First-principles data

crystal; system; functional; remark; result
an N vacancy near the interface of SiO2 on Si3N4 (model 2); 2.2 Å into the amorphous Si3N4 from interface 2, at a site bonded to 3 Si; HISS; "one site in one model; a metastable level in HSE06; the glass itself may hold the carrier; the defect moves or rebonds away from this site; the same calculation in HSE06 missed its lab check"; transition level above valence band of amorphous Si3N4 (-2/-3) 4.76 eV
an N vacancy near the interface of Si3N4 on GaN(1-100); 6.3 Å into the GaN from interface 2, at a site bonded to 4 Ga; HSE; "one site in one model; this method missed its lab check"; "transition level above valence band of amorphous Si3N4 (0/-1) 2.15 eV; transition level below conduction band of amorphous Si3N4 (0/-1) 2.29 eV"